DFT results

| compound | space group | case | method | remark | result |
|---|---|---|---|---|---|
| BaSrFe2O6 | P4/mmm | applied [001]–[100] shear of +2.25% | vdW-DF | doubtful | spin polarisation of the electronic states near the Fermi level -24.60 % |
| NbMoTi2O8 | C222 | -1.5% biaxial strain in the (001) plane | PBEsol | - | spin polarisation of the electronic states near the Fermi level 40.98 %; maximum local spin moment 1.505 μB; strain energy 2.667 meV per atom; mean in-plane stress σ∥ (positive = tensile) -2.125 GPa |
| MnPd2Co3 | C2/m | - | r2SCAN | - | spin polarisation of the electronic states near the Fermi level -60.34 %; maximum local spin moment 3.864 μB |
| Co3Cu2Ni | C2/m | at the lattice parameters of Co3Cu2Al | PBEsol | - | spin polarisation of the electronic states near the Fermi level -67.84 %; maximum local spin moment 1.676 μB |
| NiGeS3 | P-31m | - | vdW-DF | - | spin polarisation of the electronic states near the Fermi level 59.18 %; maximum local spin moment 0.618 μB |
| Ti2MnAu9 | P4/mmm | - | PBEsol | - | spin polarisation of the electronic states near the Fermi level 12.79 %; maximum local spin moment 4.245 μB |
| CePd2Al3In5 | Cm | - | PBEsol | - | spin polarisation of the electronic states near the Fermi level 53.24 %; maximum local spin moment 0.857 μB |
| Sr2Ti2O5 | Pmmm | at the lattice parameters of Ba2Ti2O5 | r2SCAN | doubtful | spin polarisation of the electronic states near the Fermi level 60.24 % |
| Rb2MoWCl12 | R-3m | +3% biaxial strain in the (0001) plane | PBEsol | - | spin polarisation of the electronic states near the Fermi level 67.52 %; maximum local spin moment 1.066 μB; strain energy 2.110 meV per atom; mean in-plane stress σ∥ (positive = tensile) 0.431 GPa |
| CeAu6Si2 | P4/mmm | - | PBEsol | - | spin polarisation of the electronic states near the Fermi level 59.01 %; maximum local spin moment 0.624 μB |
| Na2UBr6 | Fm-3m | - | r2SCAN | doubtful | spin polarisation of the electronic states near the Fermi level 100 % |
| VSn2S3Te2Se | Cm | - | rev-vdW-DF2 | - | spin polarisation of the electronic states near the Fermi level 46.94 %; maximum local spin moment 1.068 μB |